| Compound | System | Method | Remark | Result |
|---|---|---|---|---|
| amorphous SiO$_2$ with 4.1 OH per 100 Å² of surface | reaction O-H* + HfCp(NMe2)3 → O-Hf(C5H5)(NMe2)2* + HNMe2 (HfCp(NMe2)3 = (cyclopentadienyl)tris(dimethylamido)hafnium) at a full inhibitor layer of 2,2,6,6-tetramethyl-3,5-heptanedione (enol) (bound by Hthd + OH* → C11H19O2* + H2O; 1.4 per nm²), less one molecule per cell,, 1.45 nm² cell | r²SCAN+rVV10 | not checked against measurements; one patch of a glass that a learned potential made; the slab has a lower form | energy of the adsorbed products relative to the separated reactants -1.80 eV; reaction energy to the fully separated products, referenced to the separated reactants -1.61 eV |
| clean TiN(100) | reaction [CH3O]* + Ru(EtCp)2 → EtCp* + [CH3O]Ru(EtCp) (Ru(EtCp)2 = bis(ethylcyclopentadienyl)ruthenium) at a full inhibitor layer of trimethoxy(phenyl)silane (bound by SiPh(OMe)3 → SiC8H11O2* + CH3O*; 1.1 per nm²), 1.78 nm² cell | r²SCAN+rVV10 | not checked against measurements | reaction energy to the fully separated products, referenced to the separated reactants 3.67 eV |
| CH$_3$N* dissociation to CH$_2$N* + H* at the (111) surface of rhodium | - | r²SCAN+rVV10//rev-vdW-DF2 | not checked against measurements; the slab's lower magnetic state isn't used | ΔE$_r$ (each adsorbed species calculated separately) 0.06 eV |
| Ge(100)-2×1 with the dangling bond of every dimer atom saturated by one H | etch step (*Ge)2(*GeH)GeH + H(g) → (*Ge)2GeH2 + *GeH• (H• breaking the Ge-Ge dimer bond), 1.28 nm² cell | rev-vdW-DF2//r²SCAN+rVV10 | not checked against measurements | relative energy of the product (separated reactants = 0) -1.40 eV |
| C$_2$H$_5$* dissociation to C$_2$H$_4$* + H* at the (10$\bar{1}$1) surface of ruthenium | - | optB88-vdW//rev-vdW-DF2 | not checked against measurements | ΔE$_r$ (each adsorbed species calculated separately) -0.41 eV |
| bare (110) face of molybdenum | reaction SiMe3(NMe2) → SiMe3* + NMe2* (SiMe3(NMe2) = (dimethylamino)trimethylsilane), 1.12 nm² cell | RPBE//r²SCAN+rVV10 | not checked against measurements | energy of the adsorbed products relative to the separated reactants -0.32 eV |
| splitting of adsorbed Al(N(CH$_3$)$_2$)2F into surface-bound Al(N(CH$_3$)$_2$)2 and one fluorine adatom on the aluminum-terminated (110) face of Al$_3$Ta | - | r²SCAN+rVV10//rev-vdW-DF2 | this method puts whole depositions too far uphill | ΔE$_r$ (each adsorbed species calculated separately) 0.90 eV |
| amorphous Si$_3$N$_4$ surface with 4.3 NH$_2$ nm⁻² and 4.3 NH nm⁻² | reaction N-H* + Si2Cl6 → N-Si(SiCl3)Cl2* + HCl, 1.16 nm² cell | ωB97M-V//r²SCAN+rVV10 | not checked against measurements; its edge-sharing tetrahedra may be unusually reactive; one patch of a glass that a learned potential made; the adsorbed by-product has given its proton to another atom; the slab has a lower form | energy of the adsorbed products relative to the separated reactants -1.35 eV; energy of desorption of the volatile product 0.88 eV |
| 2×1-reconstructed Si(100) with both atoms of each dimer terminated by one H apiece | reaction Si-H* + B2H6 → Si-B2H5* + H2, 1.18 nm² cell | rev-vdW-DF2//r²SCAN+rVV10 | not checked against measurements; other bonds change too | reaction energy to the fully separated products, referenced to the separated reactants -0.11 eV |
| reaction Ti(Cp)* → Ti(cyclo[CCHCHCHCH])* + H* on Si-terminated C54-TiSi2(111) | - | rev-vdW-DF2 | this method puts whole depositions too far uphill | ΔE$_r$ (each adsorbed species calculated separately) 0.59 eV |
| W(110) with a terrace Br density of 0.9 per nm² | etch step *WBr2 + *Br → WBr3(g) (the W is an adatom, and takes Br from the terrace), 1.13 nm² cell | rev-vdW-DF2//r²SCAN+rVV10 | not checked against measurements | E$_{rxn}$ to the adsorbed product state 1.06 eV |
| CoCl* + H* → Co* + HCl* on Co/Si-terminated CoSi$_2$(110) | - | optB88-vdW//rev-vdW-DF2 | this method puts whole depositions too far uphill | ΔE$_r$ (each adsorbed species calculated separately) 0.51 eV |